{"formula": "biaxially strained H-covered Si(001)-(2×1), ε = +1.5%", "case": "neutral N atom on Si's site, lateral cell area of 2.44 nm²", "xc": "HSE06-D3(BJ)//r2SCAN+rVV10", "remark": "r2SCAN+rVV10 missed its lab check", "segregation energy from the ninth atomic layer to the top atomic layer, with that site's H gone to the gas as ½ H2 (negative if favourable) [eV]": -1.33}